First-principles data

* Al₂Zn₆MgLi₃ in R3m, no. 160: MACE-MPA-0 (machine-learned potential) shear modulus (VRH average) 31.27 GPa, E_Hill 76.64 GPa, maximum zone-centre phonon frequency ω_max of the modelled cell 328.4 1/cm, excess enthalpy over a mechanical mixture of R3̄m Mg₂Zn₃Al and R3̄m Li₂Zn₃Al -12.25 meV/atom, Voigt-Reuss-Hill Poisson ratio ν_VRH 0.226, polycrystalline longitudinal sound velocity 4.622 km/s
* AuMoTi₂ in Fm3̄m, no. 225: EAM (force field) shear modulus (VRH average) 35.87 GPa, E_Hill 99.51 GPa, C11 162.6 GPa, C12 138.6 GPa, C44 71.63 GPa, Voigt-Reuss-Hill Poisson ratio ν_VRH 0.387